Computed values

Cs2InCl5 (I4mm) was studied in SG4, where its shear modulus (Hill average) equals 3.58 GPa, its Young's modulus (Hill average) equals 9.33 GPa, its elastic constant C11 equals 12.28 GPa, its elastic constant C12 equals 5.06 GPa, its elastic constant C13 equals 5.98 GPa and its elastic constant C33 equals 12.25 GPa. A sheet of monoclinic WMoS2Se2 (P2/m) (1 layer) was studied in r²SCAN+D3(BJ)-ATM+SOC (remark: doubtful: it includes the strain energy of another functional's geometry), where its formation energy equals -0.77 eV per atom.